According to MS2, Ni3Si (Pm-3m, #221) has an elastic constant C33 of 360 GPa, an elastic constant C44 of 143 GPa and an elastic constant C66 of 143 GPa.
At the BEEF-vdW level, chalcopyrite CuAlS2 shows an elastic constant C33 of 108 GPa, an elastic constant C44 of 47.7 GPa and an elastic constant C66 of 47.1 GPa.
According to B3LYP, hcp CrH has an elastic constant C33 of 143 GPa, an elastic constant C44 of 51.8 GPa and an elastic constant C66 of 66.7 GPa.
According to AM05, Lu2O3 (Ia-3, #206) has an elastic constant C33 of 236 GPa, an elastic constant C44 of 79.4 GPa and an elastic constant C66 of 79.4 GPa.
At the DFT-LDA level, eta-Ti4Ni2O shows an elastic constant C33 of 290 GPa, an elastic constant C44 of 79.6 GPa and an elastic constant C66 of 79.6 GPa.
When Na (Im-3m) is measured, the C44 is 4.34 GPa (bcc, single crystal, 299 K). At the LAK level, bcc Na shows an elastic constant C33 of 8.7 GPa, an elastic constant C44 of 6.2 GPa and an elastic constant C66 of 6.2 GPa.
At the r2SCAN+rVV10 level, permingeatite (Cu3SbSe4) shows an elastic constant C33 of 87.4 GPa, an elastic constant C44 of 32.6 GPa and an elastic constant C66 of 30.8 GPa.
Experimentally, Na2S (Fm-3m) has a C44 of 21.3 GPa (antifluorite). At the r2SCANh level, antifluorite Na2S (Fm-3m) shows an elastic constant C33 of 58.1 GPa, an elastic constant C44 of 19.3 GPa and an elastic constant C66 of 19.3 GPa.
At the r2SCAN meta-GGA level, rocksalt MgS (Fm-3m, #225) shows an elastic constant C33 of 151 GPa, an elastic constant C44 of 60.2 GPa and an elastic constant C66 of 60.2 GPa.
According to r2SCANh, orthorhombic BeSiN2 has an elastic constant C33 of 552 GPa, an elastic constant C44 of 171 GPa and an elastic constant C66 of 199 GPa.
At the r2SCAN+D3 level, CsCl-type TmCd (Pm-3m) shows an elastic constant C33 of 92.3 GPa, an elastic constant C44 of 54.4 GPa and an elastic constant C66 of 54.4 GPa.
In the lab, SrTiO3 (Pm-3m) shows a C44 of 123.5 GPa (cubic perovskite, single crystal, 295 K). According to r2SCAN+D4, cubic perovskite SrTiO3 has an elastic constant C33 of 359 GPa, an elastic constant C44 of 124 GPa and an elastic constant C66 of 124 GPa.
In the lab, CaO (Fm-3m) shows a C44 of 81 GPa (NaCl type, single crystal, 298 K). At the BLYP level, rocksalt CaO shows an elastic constant C33 of 190 GPa, an elastic constant C44 of 76.1 GPa and an elastic constant C66 of 76.1 GPa.
At the vdW-DF-cx level, sinoite (Si2ON2) shows an elastic constant C33 of 306 GPa, an elastic constant C44 of 132 GPa and an elastic constant C66 of 71.1 GPa.
Measurements on NaBrO3 (P213) find a C44 of 15 GPa (cubic, single crystal, 298 K). At the vdW-DF-cx level, NaBrO3 (P213) shows an elastic constant C33 of 56.6 GPa, an elastic constant C44 of 15.8 GPa and an elastic constant C66 of 15.8 GPa.
Experimentally, AlSb (F-43m) has a C44 of 41.55 GPa (sphalerite, 300 K, ultrasonic wave propagation). According to DFT (PBE), AlSb (F-43m, #216) has an elastic constant C33 of 76.7 GPa, an elastic constant C44 of 36.8 GPa and an elastic constant C66 of 36.8 GPa.